Computed values

With r²SCAN, we obtain for tetragonal MgAg2SnSe4 in I-42m (+1.5% biaxial strain in (110), no Poisson relaxation) a calculated Eg of 0.39 eV.